Simulation summary

Crystal & System & Functional & Remark & P.E. w.r.t. the resting slab and a non-interacting projectile [eV] \\
\hline
(100)-oriented silicon with 10.2 × 10¹⁴ chlorine atoms/cm² added to its bare p(2×2) asymmetric-dimer surface & one impact of a neutral 35 eV Ar atom, incident along the normal, on a line that passes 1.55 Å from Cl 0.7 Å below the top and 1.81 Å from Cl 1.9 Å below the top, slab at 0 K, at the moment of the greatest force on the projectile & r2SCAN meta-GGA & not checked against measurements; one trajectory, not a mean & 8.89 \\